When TS3 for Si-N bond rupture by H2O with H3PO4 assistance in Si(OH)3-N(CH3)SiH3, a cluster representing SiCN, in water (3 further explicit waters, etchant at 1 mol/L, associative path; at this point: Si-N breaks) is calculated with B3LYP-D4/C-PCM, the interatomic distance r(Si-N) for the bond to the departing group is 2.405 Å and the unsigned wavenumber of the imaginary mode is 175 1/cm.